{"formula": "the reaction cyclo[CH(SiH)CHCHCHCH]* → cyclo[CH(Si)CHCHCHCH]* + H* on Si-terminated IrSi(011) (axes b < a < c)", "xc": "r2SCAN+rVV10//rev-vdW-DF2", "remark": "not checked against measurements", "reaction energy (each species adsorbed separately) [eV]": 0.23}
{"formula": "Si(111), with one H on each top Si atom", "case": "etch step F2(g) → F (on its neighbour Si and a further Si) + F (on the site's own Si), with the surface's Si-Si parted (the first reaction of F2 near the Si-Si back bond of (*Si)3SiH), 1.15 nm² cell", "xc": "r2SCAN+rVV10", "remark": "not checked against measurements", "reaction energy (from the separated reactants to the product) [eV]": -5.20}
{"formula": "loss of one F atom from adsorbed CF2 to the Co(0001) surface, leaving CF* and F*", "xc": "optB88-vdW//rev-vdW-DF2", "remark": "not checked against measurements", "reaction energy (each species adsorbed separately) [eV]": -1.29}
{"formula": "CCHCO* dissociation into CHC* and CO* on Rh(211)", "xc": "r2SCAN+rVV10//rev-vdW-DF2", "remark": "not checked against measurements; the slab's lower magnetic state isn't used", "reaction energy (each species adsorbed separately) [eV]": -1.18}
{"formula": "loss of one H atom from adsorbed CHCHCHCHCH to the Ni(111) surface, leaving CHCHCCHCH* and H*", "xc": "rev-vdW-DF2", "remark": "not checked against measurements", "reaction energy (each species adsorbed separately) [eV]": -0.20}
{"formula": "reaction Ru(Me-amd)* + H* → Ru* + HMe-amd* on Ru(0001)", "case": "HMe-amd: N,N'-dimethylacetamidine, Me-amd: N,N'-dimethylacetamidinate", "xc": "r2SCAN+rVV10//rev-vdW-DF2", "remark": "this method puts whole depositions too far uphill", "reaction energy (each species adsorbed separately) [eV]": 0.19}
{"formula": "amorphous HfO2 surface with an OH density of 6.7 nm⁻²", "case": "reaction O-H* + Hf(MeCp)2Me(OMe) → O-Hf(MeCp)2(OMe)* + CH4 (Hf(MeCp)2Me(OMe) = methoxo(methyl)bis(methylcyclopentadienyl)hafnium) at a full inhibitor layer of butylphosphonic acid (bound by BuPO3H2 + OH* → PC4H10O3* + H2O; 3.3 per nm²), less one molecule per cell,, 1.19 nm² of surface per supercell", "xc": "ωB97M-V//r2SCAN+rVV10", "remark": "not checked against measurements; a product has no bond to the surface, and might desorb; a surface atom is drawn up, over an unknown barrier; one patch of a glass that a learned potential made", "reaction energy (from the separated reactants to the adsorbed products) [eV]": -1.74}
{"formula": "bare Mo(110) slab", "case": "reaction MoCl5 → MoCl4* + Cl* at a full inhibitor layer of isopropanol (bound by iPrOH → C3H7O* + ½ H2; 3.9 per nm²), less one molecule per cell,, 1.54 nm² of surface per supercell", "xc": "optB88-vdW//r2SCAN+rVV10", "remark": "not checked against measurements; other bonds change too; the inhibitors move aside, over an unknown barrier", "reaction energy (from the separated reactants to the adsorbed products) [eV]": -6.13}
{"formula": "reaction Co(CH3C(O)CHC(CH2)O)(acac)2* → Co(acac)2* + CH3C(O)CHC(CH2)O* on Si-terminated CoSi2(111)", "case": "acac: acetylacetonate", "xc": "r2SCAN+rVV10//rev-vdW-DF2", "remark": "this method puts whole depositions too far uphill", "reaction energy (each species adsorbed separately) [eV]": -0.82}
{"formula": "methylated amorphous SiO2 with 2.8 Si-CH3/nm² and 1.4 OH/nm² (model of SiOCH)", "case": "reaction O-H* + SiH2(NEt2)2 → O-SiH(NEt2)2* + H2 (SiH2(NEt2)2 = bis(diethylamino)silane), 1.45 nm² of surface per supercell", "xc": "HSE06-D3(BJ)//r2SCAN+rVV10", "remark": "not checked against measurements; one patch of a glass that a learned potential made; the slab may have a lower form", "reaction energy (from the separated reactants to the adsorbed products) [eV]": -1.93, "reaction energy (from the separated reactants to the separated products) [eV]": -1.85, "desorption energy of the gaseous product [eV]": 0.08}
{"formula": "the reaction MoOI2* → MoOI* + I* on Si-terminated hexagonal MoSi2(10-11)", "xc": "rev-vdW-DF2", "remark": "this method puts whole depositions too far uphill; the surface itself rearranges", "reaction energy (each species adsorbed separately) [eV]": -0.07}
{"formula": "the reaction SiH3F* → SiH3* + F* on W(110)", "xc": "optB88-vdW//rev-vdW-DF2", "remark": "not checked against measurements", "reaction energy (each species adsorbed separately) [eV]": 0.25}
{"formula": "reaction RuCp2* → Ru(cyclo[CCHCHCHCH])(Cp)* + H* on Al-terminated RuAl(100)", "xc": "rev-vdW-DF2", "remark": "this method puts whole depositions too far uphill", "reaction energy (each species adsorbed separately) [eV]": -1.51}
{"formula": "reaction Ta((CH3)3CN)(N(CH3)2)(NH2)* → Ta((CH3)3CN)(NH2)* + N(CH3)2* on N-terminated ε-TaN(10-11)", "xc": "optB88-vdW//rev-vdW-DF2", "remark": "this method puts whole depositions too far uphill", "reaction energy (each species adsorbed separately) [eV]": -0.06}
{"formula": "otherwise H-passivated 4H-SiC(000-1) surface with bilayer-high steps", "case": "reaction SiH3* + H* → SiH2* + H2(g) (elimination from an adsorbed fragment; the group's H leaves with the other site's H) at two neighbouring atoms of a step's edge (Si-SiH3 and Si-H), slab model with a 2.62 nm² lateral cell", "xc": "HSE06-D3(BJ)//r2SCAN+rVV10", "remark": "not checked against measurements", "reaction energy (to the separated products) [eV]": 1.51, "reaction energy (to the adsorbed products, before desorption) [eV]": 1.42, "desorption energy of the gaseous product [eV]": 0.08}
{"formula": "bare Cu(111) slab", "case": "reaction Hf(NMe2)4 → Hf(NMe2)3* + NMe2* (Hf(NMe2)4 = tetrakis(dimethylamido)hafnium) at a full inhibitor layer of HCOOH (bound by HCOOH → CHO2* + ½ H2; 6.7 per nm²), 1.48 nm² of surface per supercell", "xc": "rev-vdW-DF2//r2SCAN+rVV10", "remark": "not checked against measurements; the inhibitors move aside, over an unknown barrier", "reaction energy (from the separated reactants to the adsorbed products) [eV]": -1.02}